DFT results

At the HSEsol level, Ta7NbN6 (space group C2/m) shows a calculated band gap of 0.00 eV. At the HISS level, the (010) surface plane of FePtCu (space group Imm2) (9.1 Å slab) shows a calculated band gap of 0.00 eV.